optB88-vdW//r²SCAN+rVV10 run on amorphous SiO2 with 4.1 OH per nm², reaction O-H* + Ru(cymene)(chd) → O-Ru(chd)(cymene·H)* (Ru(cymene)(chd) = (1,3-cyclohexadiene)(p-cymene)ruthenium) at a full inhibitor layer of acetic acid (bound by AcOH + OH* → C2H3O2* + H2O; 3.4 per nm²), 1.45 nm² cell (remark: not checked against measurements; an unconfirmed saddle; one patch of a glass that a learned potential made; the slab has a lower form) finished: apparent barrier (transition state vs. separated reactants) = 1.62 eV, ΔE‡ (from the adsorbed state) = 2.78 eV, change in transition-state energy due to the inhibitor (inhibited − uninhibited, most favorable site on each) = 1.69 eV
r²SCAN+rVV10 run on bare Si(001) slab with the (2×1) reconstruction, band of the antisymmetric B-H stretch of BH2 bonded to two Ge (one mode per cell) at the reacting site after the step BH3(g) → BH2* + H* (at the two atoms of one dimer (bare Ge and bare Ge)), 2.4 nm² supercell (remark: the product may have lower forms) finished: harmonic frequency = 2611 1/cm, anharmonic frequency (Morse estimate) = 2507 1/cm, ν̃_harm with H replaced by ²H = 1954 1/cm